Simulation summary

According to SCAN, trigonal Y₃ZnAg₂ intermetallic (P3̄m1) has a DOS within ~0.4 eV of EF of 0.650 states/eV per atom.